First-principles data

Crystal; Symmetry; Case; Functional; Remark; Result
MoTiS3Se; No. 156; -; GFN1-xTB (tight binding); doubtful: it relaxed to a cell whose proportions differ from the given one's by over 8%; volume 18.1 Å³ per atom
TiSiC2; P63mc; +1.5% biaxial strain in the (0001) plane; PBEsol; -; strain normal to the (0001) plane -0.849 %